Relaxed structures from a DFT study of C on O's site next to Y on Hf's site in HfO2 (Pca21); at a 4-fold site of O

They can include metastable forms, forms that only their symmetry keeps from distorting, and reference structures, such as a clean host or a free molecule. Many lattices were held, and may come from another functional. Learned potentials proposed many of the starting structures, and made any amorphous part.

A supercell with the defect (1 C, 31 Hf, 63 O and 1 Y atoms, charge -1), relaxed in r2SCAN:
96
Lattice="10.4922 0 0 0 5.0301 10.1176 5.2461 -10.0602 0" pbc="T T T"
Hf 5.408 -8.876 0.029
Hf 13.246 -6.231 0.047
Hf 8.055 -1.214 0.004
Hf 5.183 -3.787 0.158
O 6.621 -0.22 1.242
O 9.23 0.15 1.229
O 11.849 -5.224 1.281
O 9.253 -4.814 1.254
O 1.401 -0.201 1.265
O 4 0.204 1.258
O 6.596 -5.287 1.384
O 3.94 -4.889 1.369
O 3.35 -2.214 1.747
O 11.165 -7.912 1.809
O 11.189 -2.866 1.828
O 8.554 -2.174 1.822
O 5.907 -7.963 1.89
O 8.541 -7.181 1.855
O 13.776 -7.21 1.9
O 5.941 -2.851 1.898
Hf 10.295 -6.21 2.529
Hf 7.668 -3.887 2.536
Hf 10.324 -1.174 2.525
Hf 5.055 -1.146 2.534
Hf 7.672 1.149 2.524
Hf 2.454 1.172 2.545
Hf 5.066 -6.23 2.578
Hf 12.916 -3.864 2.563
O 11.695 -5.225 3.798
O 3.825 -4.843 3.833
O 9.085 -4.837 3.787
O 1.234 -0.208 3.794
O 6.463 -0.201 3.771
O 3.851 0.189 3.789
O 9.098 0.196 3.761
O 6.459 -5.234 3.853
O 7.193 -2.88 4.349
O 4.545 -2.161 4.334
O 9.813 -2.159 4.335
O 7.189 2.157 4.338
O 9.797 -7.186 4.35
O 15.054 -7.194 4.409
O 12.419 -2.855 4.357
O 1.946 2.153 4.372
Hf 8.055 -1.184 5.023
Hf 10.696 1.162 5.048
Hf 8.042 -6.194 5.069
Hf 13.283 -6.201 5.075
Hf 10.669 -3.852 5.061
Hf 5.424 -3.841 5.083
Hf 2.831 -1.171 5.108
Hf 5.422 1.179 5.065
O 6.724 -0.142 6.24
O 11.908 -5.181 6.308
O 9.268 -4.819 6.307
O 14.539 -4.817 6.337
O 11.894 -0.204 6.333
O 9.318 0.174 6.269
O 3.987 0.295 6.318
O 6.662 -5.266 6.351
O 5.993 -2.92 6.826
O 6.01 2.252 6.788
O 11.183 -2.888 6.898
O 3.308 -2.173 6.87
O 8.583 -2.135 6.865
O 0.691 2.147 6.895
O 3.324 2.893 6.906
O 8.581 2.968 6.918
Hf 7.794 1.159 7.434
Hf 10.332 -6.19 7.551
Hf 15.593 -6.18 7.591
Hf 12.974 -3.851 7.581
Hf 7.683 -3.821 7.57
Hf 10.347 -1.17 7.591
Hf 2.464 1.164 7.589
Y 5.197 -1.081 7.736
O 11.75 -5.31 8.849
O 9.1 -4.787 8.847
O 9.221 0.237 8.796
O 6.485 -5.171 8.869
O 14.35 -4.83 8.867
O 11.74 -0.218 8.864
O 3.739 0.241 8.977
C 6.643 0.383 9.024
O 7.087 -2.715 9.341
O 12.399 -2.904 9.411
O 9.784 -2.155 9.416
O 1.893 2.207 9.398
O 4.554 2.93 9.38
O 9.771 2.872 9.42
O 7.176 1.825 9.487
O 4.498 -2.158 9.608
Hf 10.659 -3.874 10.092
Hf 8.057 -1.072 10.111
Hf 10.685 1.162 10.097
Hf 2.79 3.895 10.092

A supercell with the defect (1 C, 31 Hf, 63 O and 1 Y atoms, charge -1), relaxed in HSE06:
96
Lattice="10.4922 0 0 0 5.0301 10.1176 5.2461 -10.0602 0" pbc="T T T"
Hf 5.408 -8.868 0.037
Hf 8.062 -1.205 0.016
Hf 13.248 -6.235 0.051
Hf 5.182 -3.788 0.157
O 6.636 -0.205 1.248
O 9.244 0.139 1.231
O 11.857 -5.216 1.283
O 9.261 -4.824 1.256
O 1.413 -0.19 1.272
O 4.013 0.191 1.263
O 6.606 -5.281 1.396
O 3.95 -4.895 1.37
O 3.356 -2.225 1.738
O 11.172 -7.9 1.797
O 8.55 -7.192 1.846
O 11.196 -2.856 1.816
O 8.562 -2.184 1.809
O 5.915 -7.951 1.878
O 13.786 -7.22 1.887
O 5.949 -2.838 1.879
Hf 10.291 -6.212 2.535
Hf 7.665 -3.882 2.543
Hf 5.056 -1.151 2.543
Hf 10.325 -1.179 2.533
Hf 7.67 1.157 2.535
Hf 5.068 -6.229 2.584
Hf 12.916 -3.864 2.567
Hf 2.454 1.177 2.552
O 11.682 -5.213 3.8
O 3.811 -4.854 3.835
O 9.07 -4.848 3.79
O 1.217 -0.194 3.798
O 6.447 -0.186 3.775
O 3.836 0.177 3.793
O 9.082 0.182 3.764
O 6.445 -5.222 3.863
O 12.424 -7.891 4.328
O 9.787 -7.196 4.34
O 7.182 -2.866 4.335
O 12.409 -2.845 4.344
O 4.536 -2.172 4.323
O 9.803 -2.171 4.324
O 15.044 -7.206 4.395
O 1.936 2.165 4.362
Hf 8.054 -1.188 5.03
Hf 8.04 -6.195 5.078
Hf 13.284 -6.205 5.082
Hf 5.423 -3.835 5.095
Hf 10.67 -3.849 5.068
Hf 2.829 -1.177 5.115
Hf 5.417 1.184 5.074
Hf 10.696 1.168 5.057
O 6.732 -0.134 6.242
O 11.92 -5.173 6.311
O 9.282 -4.83 6.311
O 14.551 -4.827 6.342
O 11.905 -0.195 6.337
O 9.325 0.167 6.274
O 3.995 0.285 6.323
O 6.674 -5.255 6.36
O 6.007 -2.907 6.817
O 6.017 2.259 6.781
O 11.193 -2.878 6.886
O 3.318 -2.187 6.855
O 8.594 -2.145 6.853
O 0.702 2.157 6.884
O 3.335 2.882 6.893
O 8.594 2.955 6.905
Hf 7.796 1.155 7.441
Hf 10.332 -6.196 7.559
Hf 15.594 -6.184 7.599
Hf 7.683 -3.814 7.581
Hf 12.974 -3.847 7.586
Hf 10.348 -1.174 7.599
Hf 2.467 1.166 7.595
Y 5.201 -1.078 7.742
O 9.217 0.226 8.8
O 11.741 -5.306 8.856
O 6.474 -5.161 8.877
O 9.091 -4.797 8.853
O 14.34 -4.839 8.87
O 11.734 -0.209 8.867
O 3.735 0.232 8.979
C 6.643 0.387 9.03
O 7.081 -2.704 9.333
O 12.388 -2.895 9.398
O 9.776 -2.166 9.404
O 1.885 2.216 9.387
O 4.543 2.918 9.371
O 9.76 2.863 9.41
O 7.165 1.813 9.471
O 4.486 -2.17 9.59
Hf 10.658 -3.871 10.1
Hf 8.055 -1.071 10.117
Hf 10.684 1.165 10.102
Hf 2.789 3.891 10.101

A supercell with the defect (1 C, 31 Hf, 63 O and 1 Y atoms, charge -1), relaxed in PBEsol:
96
Lattice="10.4922 0 0 0 5.0301 10.1176 5.2461 -10.0602 0" pbc="T T T"
Hf 5.407 -8.877 0.027
Hf 13.246 -6.234 0.046
Hf 8.055 -1.218 0.003
Hf 5.173 -3.785 0.164
O 6.618 -0.223 1.247
O 9.226 0.148 1.231
O 11.848 -5.225 1.287
O 9.253 -4.815 1.258
O 1.399 -0.202 1.269
O 3.997 0.206 1.262
O 6.593 -5.286 1.38
O 3.936 -4.891 1.376
O 3.353 -2.216 1.74
O 11.164 -7.914 1.804
O 11.189 -2.867 1.825
O 8.556 -2.174 1.82
O 5.905 -7.966 1.888
O 8.538 -7.177 1.853
O 13.777 -7.211 1.898
O 5.941 -2.85 1.9
Hf 10.292 -6.21 2.527
Hf 7.667 -3.891 2.532
Hf 10.323 -1.173 2.523
Hf 5.052 -1.143 2.532
Hf 7.669 1.147 2.521
Hf 2.453 1.172 2.544
Hf 5.065 -6.23 2.577
Hf 12.914 -3.864 2.563
O 11.696 -5.227 3.802
O 3.827 -4.841 3.838
O 9.087 -4.835 3.79
O 1.237 -0.21 3.799
O 6.464 -0.203 3.777
O 3.852 0.191 3.795
O 9.099 0.198 3.765
O 6.46 -5.235 3.855
O 9.796 -7.185 4.348
O 7.194 -2.883 4.348
O 4.543 -2.161 4.329
O 9.813 -2.157 4.332
O 7.188 2.155 4.334
O 15.054 -7.192 4.407
O 12.42 -2.855 4.357
O 1.947 2.153 4.37
Hf 8.056 -1.184 5.021
Hf 10.699 1.161 5.045
Hf 8.044 -6.192 5.067
Hf 13.284 -6.201 5.073
Hf 10.67 -3.852 5.059
Hf 5.426 -3.839 5.082
Hf 2.835 -1.171 5.11
Hf 5.424 1.177 5.065
O 6.723 -0.144 6.245
O 11.908 -5.181 6.312
O 9.267 -4.816 6.311
O 14.539 -4.815 6.342
O 11.895 -0.204 6.338
O 9.319 0.173 6.272
O 3.991 0.295 6.328
O 6.661 -5.264 6.354
O 5.991 -2.912 6.827
O 6.013 2.252 6.786
O 11.186 -2.888 6.895
O 3.314 -2.169 6.872
O 8.585 -2.134 6.862
O 0.693 2.146 6.891
O 3.325 2.894 6.902
O 8.581 2.97 6.915
Hf 7.796 1.157 7.429
Hf 10.332 -6.188 7.547
Hf 15.592 -6.18 7.589
Hf 7.678 -3.819 7.567
Hf 12.976 -3.849 7.578
Hf 10.346 -1.171 7.589
Hf 2.463 1.163 7.588
Y 5.203 -1.068 7.747
O 9.099 -4.786 8.85
O 9.216 0.236 8.799
O 11.749 -5.311 8.854
O 6.484 -5.172 8.873
O 14.348 -4.832 8.873
O 11.739 -0.219 8.869
O 3.737 0.24 8.984
C 6.642 0.397 9.027
O 7.086 -2.716 9.34
O 12.398 -2.906 9.408
O 9.783 -2.155 9.413
O 1.892 2.207 9.396
O 4.553 2.93 9.375
O 9.768 2.868 9.414
O 7.171 1.806 9.49
O 4.499 -2.156 9.605
Hf 10.66 -3.877 10.088
Hf 8.058 -1.074 10.106
Hf 10.686 1.16 10.096
Hf 2.791 3.896 10.088

A supercell with the defect (1 C, 31 Hf, 63 O and 1 Y atoms, charge -1), relaxed in RPBE:
96
Lattice="10.4922 0 0 0 5.0301 10.1176 5.2461 -10.0602 0" pbc="T T T"
Hf 5.408 -8.878 0.018
Hf 13.248 -6.228 0.037
Hf 5.184 -3.794 0.149
O 9.241 -4.8 1.248
O 6.603 -0.24 1.233
O 3.983 0.223 1.25
O 9.21 0.165 1.22
O 11.836 -5.239 1.275
O 1.385 -0.214 1.255
O 6.578 -5.296 1.361
O 3.924 -4.877 1.363
O 11.148 -7.935 1.829
O 11.173 -2.884 1.847
O 3.333 -2.192 1.766
O 8.538 -2.158 1.836
O 5.888 -7.986 1.914
O 8.52 -7.161 1.872
O 13.758 -7.192 1.919
O 5.924 -2.872 1.92
Hf 10.294 -6.209 2.518
Hf 7.668 -3.894 2.524
Hf 10.322 -1.169 2.513
Hf 5.052 -1.144 2.522
Hf 7.672 1.142 2.51
Hf 2.454 1.169 2.537
Hf 5.062 -6.231 2.568
Hf 12.915 -3.863 2.559
O 6.476 -5.252 3.838
O 11.712 -5.244 3.792
O 3.843 -4.828 3.827
O 9.104 -4.821 3.779
O 1.256 -0.23 3.787
O 6.483 -0.221 3.765
O 3.869 0.205 3.785
O 9.117 0.214 3.752
O 4.561 -2.144 4.349
O 9.813 -7.169 4.366
O 15.07 -7.174 4.43
O 7.213 -2.904 4.371
O 12.437 -2.875 4.382
O 9.829 -2.14 4.35
O 1.966 2.132 4.392
O 7.209 2.134 4.359
Hf 10.669 -3.855 5.05
Hf 8.055 -1.181 5.012
Hf 10.699 1.156 5.033
Hf 8.046 -6.193 5.057
Hf 13.283 -6.198 5.066
Hf 5.427 -3.844 5.072
Hf 2.838 -1.169 5.106
Hf 5.424 1.172 5.055
O 6.706 -0.162 6.241
O 6.646 -5.277 6.337
O 11.892 -5.193 6.301
O 9.252 -4.803 6.3
O 14.522 -4.802 6.329
O 11.881 -0.216 6.325
O 9.306 0.183 6.257
O 3.983 0.304 6.318
O 5.965 -2.929 6.849
O 5.993 2.236 6.8
O 11.167 -2.906 6.919
O 3.3 -2.145 6.902
O 8.565 -2.116 6.883
O 11.165 2.13 6.911
O 3.308 2.911 6.924
O 8.556 2.991 6.946
Hf 7.788 1.161 7.419
Hf 10.332 -6.185 7.541
Hf 15.591 -6.178 7.581
Hf 7.677 -3.823 7.556
Hf 12.975 -3.848 7.571
Hf 10.344 -1.168 7.581
Hf 2.461 1.162 7.58
Y 5.203 -1.07 7.738
O 11.766 -5.319 8.84
O 9.112 -4.771 8.838
O 9.226 0.253 8.785
O 6.497 -5.187 8.86
O 14.365 -4.812 8.863
O 11.751 -0.232 8.857
O 3.752 0.251 8.966
C 6.649 0.375 9.014
O 12.42 -2.922 9.432
O 7.101 -2.734 9.356
O 9.8 -2.136 9.435
O 1.909 2.19 9.416
O 4.575 2.949 9.398
O 9.787 2.888 9.437
O 7.186 1.808 9.5
O 4.528 -2.127 9.633
Hf 10.659 -3.875 10.081
Hf 8.052 -1.072 10.097
Hf 10.686 1.158 10.09
Hf 8.051 3.813 10.107
Hf 2.793 3.898 10.08
